DFT results

We ran HISS on interstitially incorporated O close to where the SiO2 film meets the 4H-SiC(1-100) substrate (5.5 Å into the 4H-SiC from interface 2, bonded to 1 C + 1 Si at charge 0, bonded to 4 Si at charge -2) (remark: one site in one model; its depth differs with its charge; the same calculation in HSE06 missed its lab check) and found that its effective correlation energy U (charge -1) is -2.04 eV.